Calculated properties

Co<sub>4</sub>Pd<sub>3</sub>Ni [Immm, #71]
functional: EAM (force field)
remark: without LO-TO splitting
ω<sub>max</sub>(Γ): 266 cm⁻¹

FeNi<sub>7</sub> [P-6m2, #187]
functional: MACE-MPA-0 (machine-learned potential)
formation energy: 0.0 eV/atom

Rb<sub>2</sub>Na<sub>2</sub>Pb<sub>4</sub>SbAs<sub>3</sub> [Cm, #8]
functional: hybrid DFT (HSE06)
theoretical minimum vertical band gap: 0.926 eV
orientationally averaged effective hole mass (harmonic average): 0.389 m0

lutetium disilicide (LuSi<sub>2</sub>) [I4<sub>1</sub>/amd, #141]
functional: DFT (LDA)
electronic DOS in a window of about ±0.2 eV centered on the Fermi energy: 0.354 states/eV per atom

cadmium aluminum oxide (CdAl<sub>2</sub>O<sub>4</sub>) [Imma, #74], (001) biaxial strain, ε = +1.5%
functional: DFT (r2SCAN)
theoretical E<sub>g</sub>: 2.7 eV

LiNbO3-type magnesium titanium trioxide, +2.25% strain along [1-100], no Poisson relaxation
functional: hybrid DFT (HSE06)
theoretical minimum vertical band gap: 5.334 eV
orientationally averaged effective hole mass (harmonic average): 2.048 m0
total energy per atom referenced to zero strain: 5.197 meV/atom
σ (uniaxial, tension positive): 7.133 GPa
measured: unstrained MgTiO3 (R-3): band gap 3.7 eV (298 K)

FeTi<sub>2</sub>Ge<sub>2</sub> [P4/mbm, #127]
functional: DFT (PBEsol)
cell parameter a: 6.178 Å
c: 3.784 Å
ρ: 6.826 g/cm^3
⟨d<sub>NN</sub>⟩: 2.437 Å

GdMnRuGe<sub>2</sub> [I-4m2, #119], (001) biaxial strain, ε = +3%
functional: DFT (PBEsol)
relative change in the (001) interplanar spacing: -2.715 %

RuNiCu [Imm2, #44], 2.5 GPa
functional: DFT (PBEsol)
electronic DOS in a window of about ±0.2 eV centered on the Fermi energy: 1.484 states/eV per atom
⟨v<sub>F</sub>⟩: 2.076 10⁵ m/s

C<sub>16</sub>Co<sub>3</sub>CrNO<sub>14</sub> [P2<sub>1</sub>/m, #11], 6 GPa
functional: DD-RSH-CAM
theoretical minimum vertical band gap: 4.647 eV

Hg3Be2S5 [R3m], -3% uniaxial strain along [0001]
functional: PET-OMat-S (machine-learned potential)
average volume per atom: 21 Å^3/atom

NbRu<sub>4</sub>Co<sub>3</sub> [Cmm2, #35], 1.5 GPa
functional: DFT (PBEsol)
magnetic moment per atom: 0.1 Bohr magnetons per atom

C<sub>11</sub>H<sub>17</sub>NSe<sub>3</sub> [P1, #1]
functional: r2SCAN+D4
remark: doubtful: the cell isn't fully relaxed
formation energy: -0.1 eV/atom

HfZrTi<sub>6</sub>N<sub>8</sub> [Fmmm, #69]
functional: hybrid DFT (HSE06)
electronic DOS in a window of about ±0.4 eV centered on the Fermi energy: 0.299 states/eV per atom

Co7Pt [P-6m2]
functional: DFT (r2SCAN)
electronic DOS in a window of about ±0.2 eV centered on the Fermi energy: 0.758 states/eV per atom
spin polarization near E<sub>F</sub>: -65.08 %
maximum site-projected spin moment: 1.907 Bohr magnetons

C2H12Ga2N2 [P21/c]
functional: vdW-DF-cx
remark: doubtful
orientationally averaged effective hole mass (harmonic average): 2.417 m0